Simulation summary

a free-standing (001) film of 6 cation layers cut from anatase (I41/amd) TiO2, bare by PBEsol on r²SCAN+rVV10 geometries (remark: not checked against measurements; these methods wrongly put other TiO2 phases below rutile) -> formation energy from the bulk rutile polymorph (P42/mnm) 262.6 meV per cation, relative energy of the corresponding bulk phase (bulk rutile, P42/mnm, taken as zero) -63.4 meV per cation